Simulation summary

* BaCuSF (P4/nmm, No. 129): r2SCAN+rVV10 volume per atom 18.7 Å³/atom